Σ3 (112) twin boundary in B20 CoSi by r2SCAN + Landauer transport (remark: this method missed its lab check on pure metals' clean boundaries; sensitive to the cell, as the crystal has few channels) => specific resistance 38.3 fΩ m², mean electron reflection probability 71.8 %, Landauer conductance per area 0.01875 ×10¹⁵ S/m²